Computed values

Pd3C (P6322)
functional: TM
formation energy per atom: 0.15 eV/atom

Cs3RbAg2Bi2 (Pm)
functional: PET-OMat-S (machine-learned potential)
formation energy per atom: -0.33 eV/atom

CaPb3O2Po2 (Imma)
functional: DFT-r2SCAN
formation energy per atom: -1.06 eV/atom

Pd3Ni3GeSi2 (P-62m)
functional: PET-OMat-S (machine-learned potential)
formation energy per atom: -0.54 eV/atom

Sc5Au4In (P4/mmm)
functional: DFT-HSE06
remark: doubtful: it includes the strain energy of another functional's geometry
formation energy per atom: -0.79 eV/atom

VSn2 (I4/mcm)
functional: BEEF-vdW
remark: doubtful: it includes the strain energy of another functional's geometry
formation energy per atom: 0.01 eV/atom

Y2Ga6As7N (Amm2)
functional: PET-MAD-S 1.6 (machine-learned potential)
formation energy per atom: -0.48 eV/atom

ordered Sc2Te0.75Se0.25 (Amm2)
functional: DFT-PBEsol
formation energy per atom: -0.89 eV/atom

Co2Ga2Ge (P-3m1)
functional: WC
remark: doubtful: it includes the strain energy of another functional's geometry
formation energy per atom: -0.31 eV/atom

NiSiP2 (P3m1)
functional: r2SCAN+rVV10
formation energy per atom: -0.27 eV/atom

Mg3RhPt2In3 (P-62m)
functional: DFT-PBEsol
formation energy per atom: -0.52 eV/atom

LaPtSiGe (Amm2)
functional: DFT-PBEsol
formation energy per atom: -1.03 eV/atom

Sr4P2ClBr (P2/m)
functional: PET-OMAD-S (machine-learned potential)
formation energy per atom: -1.67 eV/atom

Ag2Hg6BiSbO12 (R-3)
functional: SCAN+rVV10
formation energy per atom: -0.62 eV/atom

La4Al3GaO12 (P-1)
functional: DFT-PBEsol
formation energy per atom: -3.24 eV/atom

Ba5AuAg4 (P4/mmm)
functional: mBEEF
remark: doubtful: it includes the strain energy of another functional's geometry
formation energy per atom: -0.41 eV/atom